| crystal | space group | theory | remark | result |
|---|---|---|---|---|
| Sr2Cu3Ga2 | C2/m | DFT (r2SCAN) | metallic, and in good metals electrons carry most of the heat | B/G ratio 2.99; longitudinal sound velocity 3.75 km/s; S-wave velocity VS 1.80 km/s; average sound speed v_avg 2.03 km/s; θD 219 K; glass limit of κ_lat 0.54 W/(m·K) |
| V4GaC2As | P-6m2 | DFT (r2SCAN) | - | intensity reflection coefficient at 450 nm 46 %; intensity reflection coefficient at 550 nm 56 %; intensity reflection coefficient at 633 nm 52 %; intensity reflection coefficient at 650 nm 52 % |
| C38H30N2O2 | P-1 | r2SCAN+rVV10 | - | N 2p PDOS per atom integrated over occupied states 3.2; centre of gravity of the occupied N 2p states with respect to the top of the valence band -4.50 eV |
| RhPt12Sb3 | P4/mmm | DFT (r2SCAN) | - | Sb 5p PDOS per atom integrated over occupied states 3.0; occupied Sb 5p band center relative to the Fermi level -5.80 eV |
| NbMo14Cr | P4/mmm | DFT (r2SCAN) | - | unscreened free-carrier plasma energy ħω_p 7.39 eV; position of the lowest plasmon resonance 11.17 eV; localised surface plasmon Q factor (−ε1/ε2) for 633 nm light 0.01; solar absorptance of an opaque sample 34 %; daylight transmittance of a 10 nm film 12 %; bandwidth of hyperbolic dispersion 0.00 eV |
| C12H12Cl2GaN | P21 | r2SCAN+rVV10 | - | mean Bader charge on nitrogen atoms -1.15 e; mean Bader charge on hydrogen atoms 0.06 e; mean Bader charge on gallium atoms 1.53 e; mean Bader charge on carbon atoms 0.01 e; mean Bader charge on chlorine atoms -0.63 e |
| Cs3Rb2InI6 | C2/m | r2SCAN+rVV10 | - | energy above the hull (EAH) 40 meV per atom; cohesive energy per atom 2.80 eV per atom; crystallographic density Dx 3.92 g/cc; E_form (SOC) -1.505 eV per atom |
| ScMg3Ag | Pnma | DFT (r2SCAN) | - | scandium electric field gradient (Vzz) 2.08 ×10²¹ V/m²; Sc-site field-gradient asymmetry parameter 0.98; Sc quadrupolar coupling constant CQ (absolute value) 11.1 MHz; highest ν_NQR(Sc) 2.13 MHz; silver electric field gradient (Vzz) 5.02 ×10²¹ V/m²; Ag-site field-gradient asymmetry parameter 0.50 |
| VNi14Cu | P4/mmm | DFT (r2SCAN) | - | magnetisation μ0M 0.50 T; spin polarization at the Fermi level -68 % |
| TaWB3 | Cmcm | DFT (r2SCAN) | - | elastic stiffness constant C11 532 GPa; elastic stiffness constant C12 237 GPa; elastic stiffness constant C13 211 GPa; elastic stiffness constant C22 598 GPa; elastic stiffness constant C23 181 GPa; elastic stiffness constant C33 625 GPa |
| Sr2ZnSn2 | C2/m | DFT (r2SCAN) | - | intensity reflection coefficient at 450 nm 57 %; intensity reflection coefficient at 550 nm 53 %; intensity reflection coefficient at 633 nm 50 %; intensity reflection coefficient at 650 nm 50 % |
| Sc6Si2TeSe3 | C2/m | DFT (r2SCAN) | - | Sc–Si nearest-neighbor distance 2.64 Å; Sc–Se nearest-neighbor distance 2.68 Å; Sc–Te nearest-neighbor distance 2.89 Å |